{"formula": "amorphous HfO2 surface bearing 6.7 OH groups per nm²", "case": "reaction O-H* + ZrCl4 → O-ZrCl3* + HCl, 1.19 nm² cell", "xc": "rev-vdW-DF2//r²SCAN+rVV10", "remark": "r2SCAN+rVV10 missed its lab check on barriers; one patch of a glass that a learned potential made", "ETS − E(separated reactants) [eV]": -1.32}
{"formula": "indium cluster containing 5 atoms, supported on tungsten(110)", "case": "lowest form found, unreacted with the surface", "xc": "RPBE", "remark": "the same calculation in r2SCAN+rVV10 missed its lab check", "island binding energy per atom with respect to well-separated adatoms (> 0 if bound) [eV]": 0.15, "single-atom removal energy, referenced to an isolated adatom on the surface [eV]": 0.20, "energy released per atom on forming the adsorbed cluster from free gas-phase atoms (positive if exothermic) [eV]": 2.70, "reaction energy for dissociation into adsorbed fragments of 3 and 2 atoms [eV]": 0.32}
{"formula": "SiClF3* ⟶ SiF3* + Cl* at the Si-terminated (011) facet of PtSi (lattice constants b < a < c)", "xc": "optB88-vdW//rev-vdW-DF2", "remark": "the same calculation in rev-vdW-DF2 missed its lab check", "activation barrier relative to the adsorbed reactant [eV]": 0.56, "ETS − E(gas-phase reactant) [eV]": 0.19}
{"formula": "In-Ga-Zn oxide (amorphous, 1:3:6 metal atomic ratio)", "case": "In atom (neighbours O at 2.06, 2.11, 2.13, 2.18 and 2.22 Å; nearest metal Zn at 2.99 Å; 3.53 Å from the defect) at an O vacancy (charge +1; the missing O was bonded to 3 In and 1 Zn; nearest metals In at 2.3 Å, Zn at 2.5 Å, In at 2.5 Å, In at 2.6 Å and In at 3.0 Å)", "xc": "HSE06 on r²SCAN geometries", "remark": "not checked against measurements; a learned potential made the glass; it may ionize in a larger cell; this method's Ga and In couplings were 30 to 70% too small in two measured radicals; the isotropic part lacks core polarization; this form is never the stable one in HSE06", "isotropic hyperfine interaction with the indium-115 nucleus [MHz]": 113, "smallest-magnitude eigenvalue of the In-115 hyperfine matrix [MHz]": 111, "middle eigenvalue of the In-115 hyperfine matrix (ordered by magnitude) [MHz]": 112, "principal hyperfine parameter Aii of ¹¹⁵In (largest in magnitude) [MHz]": 116}